Computed values

[CCSD(T)//ωB97X-D3(BJ)] gas-phase dissociation GeMe2(CF3) → GeMe(CF3) + CH3 (remark: not checked against measurements): bond dissociation energy at 0 K = 2.05 eV
[r2SCAN-D4//ωB97X-D3(BJ)] gas-phase dissociation Cr(CO)4(NCMe) → Cr(CO)3(NCMe) + CO, NCMe: acetonitrile (remark: not checked against measurements): bond dissociation energy at 0 K = 1.44 eV